Computed values

When ZnSO<sub>4</sub> [Cmcm] is calculated with r2SCAN+rVV10, the static dielectric constant is 9.2. When MoO<sub>2</sub>Cl<sub>2</sub> [Cc] is calculated with r2SCAN+D4, the magnetic moment is 0.00 μB per atom. We ran r2SCAN+rVV10 on Ta2SiTe2 [R3m] and found that its formation energy is -0.25 eV per atom. We ran PBEsol, harmonic on fluorite-type ScH<sub>2</sub> [Fm-3m] (element: H) and found that its lowest optical phonon at Γ (negative if imaginary) by PBEsol is 1022 cm⁻¹, its highest phonon at Γ without the LO shift by PBEsol is 1208 cm⁻¹, its lowest phonon among the waves that double the cell (negative if imaginary) by PBEsol is 173 cm⁻¹, its most imaginary phonon (negative, or 0 if there is none) by PBEsol is 0 cm⁻¹, its top of the phonon spectrum by PBEsol is 1240 cm⁻¹ and its mean phonon frequency by PBEsol is 813 cm⁻¹. We ran an independent-particle absorption spectrum (r2SCAN, shifted to G0W0's gap) on MoCaBa<sub>3</sub>O<sub>7</sub> [P2<sub>1</sub>/m] (gap: G0W0, wavelength: 589, thickness: 500) and found that its theoretical height of the onset of absorption above the band gap is 0.28 eV, its refractive index at 589 nm is 2.11 and its birefringence at 589 nm is 0.027. We ran rev-vdW-DF2 on NbKO<sub>2</sub> [P6<sub>3</sub>/mmc] and found that its magnetic moment is 0.00 μB per atom. We ran r2SCAN on Ba2OTe [P4/nmm] and found that its magnetic moment is 0.00 μB per atom. We ran r2SCAN+rVV10 on In<sub>2</sub>Pd<sub>2</sub>Mg [P-3m1] and found that its magnetic moment is 0.00 μB per atom. We ran r2SCAN on OsMo<sub>2</sub>B<sub>2</sub> [Pnnm] and found that its volume is 11.1 Å³ per atom. When Na3AsS4 [Pmn21] is calculated with r2SCAN, the formation energy is -0.87 eV per atom. When Zn<sub>2</sub>NBr [Pna2<sub>1</sub>] is calculated with r2SCAN+rVV10, the density is 5.29 g/cm³, the energy above competing phases is -101 meV/atom and the cohesive energy is 2.93 eV/atom. When MnGeP<sub>2</sub> chalcopyrite is calculated with r2SCAN, the magnetic moment is 0.00 μB per atom. We ran r2SCAN on BiNa<sub>2</sub>KF<sub>6</sub> [R3] and found that its formation energy is -2.83 eV per atom. We ran r2SCAN, for the best-conducting or the mean polarisation on NbIn<sub>3</sub>S<sub>2</sub> [P-6m2] (wavelength: 886, thickness: 10) and found that its energy of the lowest plasmon for the best-conducting or the mean polarisation is 9.51 eV. We ran derived from a calculation of masses (PBEsol's bands fitted to HSE06's, without spin-orbit coupling) on LiSi<sub>6</sub>S [R-3m] and found that its limited density-of-states mass of the electrons in HSE06 is 1.69 mₑ. We ran PBEsol on Al<sub>3</sub>GaAu<sub>2</sub> [Pn-3m] and found that its density is 8.31 g/cm³ and its states at Fermi level is 0.30 per eV per atom. We ran HSE06 on NbSCl [R3m] and found that its theoretical least direct gap is 1.64 eV. We ran r2SCAN+rVV10, from the optical spectrum on Y<sub>2</sub>HS<sub>2</sub> [P4/nmm] and found that its plasma energy of the free electrons is 3.53 eV. We ran r2SCAN on CuLiO<sub>2</sub> [C2/m] and found that its magnetic moment is 0.00 μB per atom. We ran r2SCAN+rVV10 on WOSF [C2] and found that its magnetic moment is 0.00 μB per atom. When PdBa<sub>2</sub>H<sub>6</sub> [I4/mmm] is calculated with r2SCAN, the volume is 14.8 Å³ per atom. When MoNbS<sub>3</sub> [P2<sub>1</sub>/m] is calculated with r2SCAN, the formation energy is -1.01 eV per atom. When LiBrCl<sub>2</sub> [C2/m] is calculated with r2SCAN+rVV10, the magnetic moment is 0.00 μB per atom. When Li2TmZn4 [P63/mmc] is calculated with r2SCAN, the shear modulus is 25 GPa and the Young's modulus is 63 GPa.